First-principles data

Task: estimate the transition-state theory on optB88-vdW//r²SCAN+rVV10 (no better than guessing on published processes) result for the initial uptake of bis(ethylcyclopentadienyl)ruthenium after the inhibitor benzotriazole (100 Pa; a layer with a one-molecule gap in each cell wherever it stays) on uncovered TiN(100) vs. amorphous Si3N4 functionalized with NH2 at 4.3/nm² and NH at 4.3/nm² (precursor partial pressure 10 Pa) (remark: r2SCAN+rVV10 missed its lab check on sticking probabilities; first steps on ideal surfaces, not a film's selectivity; one patch of a glass that a learned potential made; the slab has a lower form; this approach missed its lab check on selectivity; uptake on TiN(100) may be too low).
Answer: log10(rate on TiN(100) / rate on Si3N4) at 250 °C -12.1 and log10(rate on TiN(100) / rate on Si3N4) at 350 °C -10.0